| Formula | Space group | Case | Theory | Remark | Result |
|---|---|---|---|---|---|
| TiSi₂ (titanium disilicide) | #70 | Zn_Si | r²SCAN | - | Bader charge on Zn -0.19 e; local magnetic moment on Zn 0.0 μ_B; relaxation volume 3.9 Å3; d_min(Zn-Si) 2.53 Å; d_min(Zn-Ti) 2.61 Å |
| SiHCl₃_ads on nickel (111) | - | - | r2SCAN+rVV10//rev-vdW-DF2 | the same calculation in rev-vdW-DF2 missed its lab check; some starts fell apart, so it may be short-lived | adsorption energy ΔE_ads (exothermic negative) -0.55 eV; reaction energy to form it from the gases HCl, SiH₄ and H₂ -3.08 eV |
| Ga dangling bond (two As and one O neighbours) near the interface of Al₂O₃ on Ga-terminated GaAs(001) | - | 0.8 Å into the GaAs from interface 1, the upper cation-terminated (001) face of GaAs against Al2O3, total charge 0, reaction: Ga• + H2 → Ga-H + H | HISS + transition-state theory with a kT/h prefactor | one path at one site in one model; the released atom ends up bonded, not free; not checked against measurements | order of magnitude, log10(k/s⁻¹), of the forward rate with zero-point vibrational energy correction at 125 °C 4.6; order of magnitude, log10(k/s⁻¹), of the forward rate with zero-point vibrational energy correction at 400 °C 8.2; log10 of the reverse-reaction rate per second with zero-point vibrational energy correction, 125 °C 0.6; log10 of the reverse-reaction rate per second with zero-point vibrational energy correction, 400 °C 5.9 |
| low-density amorphous InGaZnO₄ (5.24 g/cm³) | - | Zn atom (bonded to 4 O; 2.50 Å from the defect) at an O vacancy holding two H (charge +2; as one H on metal and a hydroxyl; the missing O was bonded to 2 Ga and 1 Zn; nearest metals Ga at 1.7 Å, Ga at 1.9 Å, In at 4.0 Å, Ga at 4.0 Å and Zn at 4.2 Å) | LAK on r2SCAN geometries | such values missed their lab check; a learned potential made the glass | ⁶⁷Zn quadrupole coupling C_Q (eQV_zz/h) 15.6 MHz |
| amorphous In-Ga-Zn oxide (In:Ga:Zn = 2:1:1) | - | In atom (bonded to 5 O; 3.40 Å from the defect) at interstitial H (charge -1; as H on metal; nearest metals In at 1.7 Å, In at 2.1 Å, Zn at 2.5 Å, In at 3.2 Å and In at 3.4 Å) | r²SCAN | not checked against measurements; a learned potential made the glass; usually not the lowest form at this charge; includes a lasting rearrangement of the glass; without the cell's charged background, about 0.2 eV higher per unit of positive charge; with the core hole its sign may differ | initial-state In 1s core-level binding energy shift relative to the In average in the defect-free film 0.06 eV; initial-state In 1s core-level binding energy shift relative to the same atom in the defect-free structure 0.20 eV |
| adlayer of Cp on Al/Co-terminated CoAl(110) | - | 1.6 nm² of surface per periodic cell | RPBE//rev-vdW-DF2 | not checked against measurements; a forced packing, past saturation | adlayer formation energy per adsorbate at 5.0/nm², with gaseous CH₄ and H₂ as reference states 7.51 eV |
| (101)-oriented alpha-cristobalite SiO₂ with 4.9 surface NH₂ sites per nm² | - | band of the Si-N stretch of NH2 bonded to Si (mixed with the motion of the slab's own bonds; 3 modes per cell) at the reacting site before the step N-H* + Hf(NEtMe)4 → N-Hf(NEtMe)3* + HNEtMe, cell covering 1.6 square nanometres | rev-vdW-DF2 | not checked against measurements; one of several forms of this termination | per-cell infrared absorption intensity for light polarized normal to the surface 140 km/mol |
| bare Ru(0001) | - | one impact of a neutral 25 eV F atom, incident along the normal, aimed at a point 0.1 Å from the highest Ru atom, on a line that passes 0.10 Å from Ru at the top and 1.48 Å from Ru 2.0 Å below the top, slab at 0 K | r2SCAN molecular dynamics | one trajectory, not a mean | kinetic energy of all atoms neither sputtered nor reflected at the end of the run (132 fs) 5.39 eV; net potential energy gained by the end of the 132 fs simulation 7.96 eV; energy lost to the surrounding solid (modeled as damping) by the end of the simulation at 132 fs 0.50 eV |
| gas-phase ion-pair process e⁻ + AlH(CF₃) → AlH⁺ + CF₃⁻ + e⁻ | - | - | PBE0-D3(BJ)//ωB97X-D3(BJ) | not checked against measurements | thermodynamic energy threshold E_thr at 0 K 8.52 eV |
| amorphous In-Ga-O with In:Ga = 1:1 | - | Ga atom (with a share of the trapped electrons; neighbours O at 1.88, 1.91 and 1.95 Å; nearest metal Ga at 2.56 Å; 1.7 Å from the defect) at an O vacancy (charge 0; the missing O was bonded to 1 In and 2 Ga; nearest metals Ga at 1.7 Å, Ga at 1.7 Å, In at 2.5 Å, In at 2.9 Å and Ga at 3.2 Å) | LAK on r2SCAN geometries | such values missed their lab check; a learned potential made the glass | ⁷¹Ga QCC (C_Q) 19.3 MHz; electric-field-gradient (EFG) asymmetry η 0.76 |
| Cu (copper) | #225 | (110) cleavage with H occupying interstitial sites on the fracture plane, Γ_H = 2.77 nm⁻² (1 per 4 primitive 2D cells), cell charge q = 0, cleaved between atomic planes spaced by 1.26 Å | r²SCAN | - | normal traction T_n at rigid opening δ = 0.25 Å 16.9 GPa; normal traction T_n at rigid opening δ = 0.45 Å 21.1 GPa; normal traction T_n at rigid opening δ = 0.56 Å 21.5 GPa; normal traction T_n at rigid opening δ = 0.65 Å 21.2 GPa; normal traction T_n at rigid opening δ = 0.9 Å 19.0 GPa; normal traction T_n at rigid opening δ = 1.4 Å 13.1 GPa |
| bare Co(0001) | - | Cl atom (bonded to Mo) of intact adsorbed MoCl5, coverage 1.19 per nm² | PBEsol ΔSCF on r2SCAN+rVV10 geometries | not checked against measurements; at best metastable, as a reacted form is lower; a charge-transfer final state, so the main line may lie higher | Cl 2p3/2 binding energy plus the adsorbate-free surface's work function minus the 2p3/2 binding energy of Cl bonded to H in gaseous HCl -4.64 eV |